Computed values

DFT-r2SCAN predicts that the (100) surface of CaCdHf$_{2}$O$_{6}$ in Pmc2$_{1}$, no. 26 has an ionisation energy of 6.06 eV.
an optimally tuned hybrid with spin-orbit coupling gives KAg$_{2}$SbS$_{4}$ in I-42m, no. 121 a calculated bandgap of 1.85 eV.